Calculated properties

formula, space group, system, functional, cell volume per atom [A^3/atom]
AlGaIn2N4, #6, (010)-plane biaxial strain: +3%, GFN1-xTB (tight binding), 15.3